Formula & System & Functional & Remark & Result \\
\hline
ZB InP & defect pair of a sulfur-on-phosphorus substitution and a beryllium-on-indium substitution (S$_{P}$–Be$_{In}$), charge 0, atom: In with 3 P at 2.54 to 2.56 Å and 1 S at 2.64 Å, 2.6 Å from the defect & r²SCAN & - & In Bader charge q (ground state) 0.88 e; Bader charge difference Δq of In (defective minus pristine crystal) 0.06 e \\
In_Ta in a-Ta$_{50}$N$_{32}$O$_{18}$ & mean over sites & r²SCAN & a learned potential made the glass & net atomic charge of In from Bader analysis 0.47 e; V$_{Bader}$(In) 15.8 Å^3; magnetic moment per In atom 0 μ_B; shortest In–X distance (X = any atom) 2.21 Å \\